First-principles data

PBE gives a 2D sheet of ZrTi2Se6 (remark: doubtful: the cell and its end members may not have kept one structure) an enthalpy of mixing from the two-dimensional end members TiSe2 and ZrSe2 of the same structure type of 15.63 meV per atom.

MACE-MPA-0+D3(BJ) (machine-learned potential) gives a 2D sheet of ordered Zr0.5Ti0.5Se2 (remark: doubtful: the cell and its end members may not have kept one structure) an enthalpy of mixing from the two-dimensional end members TiSe2 and ZrSe2 of the same structure type of 19.05 meV per atom.